Computed values

crystal & symmetry & functional & remark & result \\
\hline
monoclinic C$_{13}$H$_{12}$O$_5$ & P2$_1$ & r²SCAN+rVV10 & - & volume 9.3 Å³/atom \\
tetragonal WPd$_2$Ag & P4/mmm & r2SCAN & - & permittivity at 633 nm (ε1) -6.0; permittivity at 633 nm (ε2) 20 \\
hexagonal AcPt$_3$Zn$_2$ & P6/mmm & r2SCAN & - & electrons per atom (filled shells, Ac 6d) 2.4; band centre from the Fermi level (filled shells, Ac 6d) -3.61 eV; electrons per atom (filled shells, Ac 5f) 0.6; band centre from the Fermi level (filled shells, Ac 5f) -3.36 eV; electrons per atom (filled shells, Pt 5d) 9.1; band centre from the Fermi level (filled shells, Pt 5d) -3.48 eV \\
ScNi2Ge3 & I4/mmm & r2SCAN & - & electrons per atom (filled shells, Ge 4p) 3.0; band centre from the Fermi level (filled shells, Ge 4p) -3.80 eV \\
Y6RhTe5 & C2/m & r²SCAN+rVV10 & metallic, and in good metals electrons carry most of the heat & bulk over shear modulus 1.62; longitudinal sound speed 4.00 km/s; transverse sound speed 2.32 km/s; mean sound speed 2.58 km/s; Debye temperature 250 K; minimum lattice thermal conductivity 0.51 W/(m K) \\
Ca2Ce3PuN6 & C2/m & r2SCAN & - & states at the Fermi level per eV per atom of its element (Ca 3d) 0.13; states at the Fermi level per eV per atom of its element (Ce 5d) 0.16; states at the Fermi level per eV per atom of its element (Ce 4f) 1.86; states at the Fermi level per eV per atom of its element (Pu 6d) 0.15; states at the Fermi level per eV per atom of its element (Pu 5f) 2.85; states at the Fermi level per eV per atom of its element (N 2p) 0.030 \\
triclinic C$_{14}$H$_{28}$Cu$_2$O$_{20}$ & P$\bar{1}$ & r²SCAN+rVV10 & - & elastic constant (C45) -1.4 GPa; elastic constant (C46) 2.7 GPa; elastic constant (C56) -2.6 GPa \\
hexagonal La$_6$IrSb$_2$ & P$\bar{6}$2m & r²SCAN+rVV10 & - & states at the Fermi level per eV per atom of its element (La 5d) 0.95; states at the Fermi level per eV per atom of its element (La 4f) 0.089; states at the Fermi level per eV per atom of its element (Ir 5d) 0.23; states at the Fermi level per eV per atom of its element (Sb 5s) 0.014; states at the Fermi level per eV per atom of its element (Sb 5p) 0.12 \\
FrLuO2 & P63/mmc & r2SCAN & - & electrons per atom (filled shells, Lu 5d) 1.2; band centre from the valence band top (filled shells, Lu 5d) -2.21 eV; electrons per atom (filled shells, Lu 4f) 14; band centre from the valence band top (filled shells, Lu 4f) -2.19 eV; electrons per atom (filled shells, O 2p) 5.1; band centre from the valence band top (filled shells, O 2p) -1.68 eV \\
trigonal Ni$_2$Ga & P$\bar{3}$m1 & r2SCAN & - & width of hyperbolic range 0.00 eV; mean interband ε2 from 800 to 2500 nm 38 \\
FeRh4PdGa2 & P4/mmm & r2SCAN & - & interband ε2 (3 eV) 18; interband ε2 (5 eV) 6.4 \\
tetragonal Ag$_2$AuAsS$_4$ & I$\bar{4}$ & r2SCAN & - & field gradient Vzz (As) 0.39 ×10²¹ V/m²; field gradient's asymmetry (As) 0.00; quadrupole coupling size (As) 2.94 MHz; highest NQR line (As) 1.47 MHz; field gradient Vzz (S) 19.1 ×10²¹ V/m²; field gradient's asymmetry (S) 0.20 \\
trigonal CaRh$_2$O$_6$ & P$\bar{3}$1m & r²SCAN shifted to the HSE06 gap & - & refractive index at long wavelengths 3.59; electronic permittivity 12.9; refractive index at 589 nm 2.24; birefringence at long wavelengths 1.814; birefringence at 589 nm 1.607; onset of direct absorption at 1 per μm 1.15 eV \\
monoclinic Y$_2$O(CN$_2$)$_2$ & C2/c & r2SCAN & - & bulk over shear modulus 2.11; longitudinal sound speed 6.78 km/s; transverse sound speed 3.65 km/s; mean sound speed 4.08 km/s; Debye temperature 533 K; minimum lattice thermal conductivity 1.5 W/(m K) \\
CrVO4-type InVO$_4$ & - & r²SCAN with spin–orbit coupling & - & valence spin splitting 0.00 meV; valence spin splitting coefficient α 0.00 eV Å; conduction spin splitting 0.00 meV; conduction spin splitting coefficient α 0.00 eV Å \\
tetragonal Ca$_2$Rh$_3$PtSi$_4$ & P$\bar{4}$m2 & r2SCAN & - & unscreened plasma energy of free electrons 4.14 eV; least unscreened plasma energy over polarisations 2.95 eV; lowest plasmon 17.79 eV; plasmonic quality −ε1/ε2 at 633 nm 0.90; sunlight absorbed by an opaque piece 36 %; daylight through a 10 nm film 41 % \\
RhF4 & Cmmm & r²SCAN+rVV10 & - & mean spins with what they induce (Rh) 1 μB \\
tetragonal NaCmTiO$_4$ & P4/nmm & r²SCAN shifted to the HSE06 gap & - & refractive index at 589 nm (across c) 2.07; refractive index at 589 nm (along c) 2.12 \\
tetragonal ScCoC$_2$ & P4/nmm & r2SCAN & - & reflectance (450 nm) 44 %; reflectance (550 nm) 48 %; reflectance (633 nm) 54 %; reflectance (650 nm) 55 % \\
orthorhombic TaPd$_6$Cu$_5$ & Cmmm & r2SCAN & - & nearest neighbours (Pd–Cu) 2.62 Å; nearest neighbours (Ta–Pd) 2.65 Å \\
tetragonal Mg$_5$PdAg$_4$ & P4/mmm & r2SCAN & - & mean Bader charge (Mg) 1.56 e; mean Bader charge (Pd) -1.82 e; mean Bader charge (Ag) -1.49 e \\
triclinic C$_{24}$H$_{32}$N$_2$NiO$_{10}$ & P$\bar{1}$ & r²SCAN+rVV10 & - & theoretical least direct gap 2.21 eV \\
rhombohedral PtBr$_3$ & R$\bar{3}$ & r²SCAN+rVV10 & - & nearest neighbours (Pt–Br) 2.45 Å \\
Nd2USe5 & Pnma & r²SCAN+rVV10 & - & nearest neighbours (U–Se) 2.78 Å; nearest neighbours (Nd–Se) 3.02 Å \\
rhombohedral HgPuI$_2$ & R3m & r²SCAN+rVV10 & - & sizes of spin moments (with spin-orbit coupling, Pu) 5.18 μB; net spin moment (with spin-orbit coupling) 5.86 μB per formula unit \\
double perovskite Sr$_2$CuIrO$_6$ & - & r2SCAN & - & bulk modulus 139 GPa \\
orthorhombic LiBaTl$_4$ & Cmcm & r2SCAN & - & states at Fermi level with spin-orbit coupling 0.42 per eV per atom \\
orthorhombic FePtO$_4$ & Cmmm & r²SCAN+U & - & volume 10.7 Å³/atom \\
RhPdZnAl & P4mm & r2SCAN & - & permittivity at 633 nm (ε1) -2.9; permittivity at 633 nm (ε2) 14 \\
hexagonal La$_2$PdAl$_3$ & P6$_3$/mmc & r2SCAN & - & states at the Fermi level per eV per atom of its element (La 5d) 0.86; states at the Fermi level per eV per atom of its element (La 4f) 0.082; states at the Fermi level per eV per atom of its element (Pd 4d) 0.22; states at the Fermi level per eV per atom of its element (Al 3p) 0.30 \\
tetragonal MgNiSn$_4$ & I4/mcm & r2SCAN & - & interband ε2 (3 eV) 19; interband ε2 (5 eV) 4.7 \\
orthorhombic TiOsSi & Ima2 & r2SCAN & - & mean interband ε2 from 800 to 2500 nm 26 \\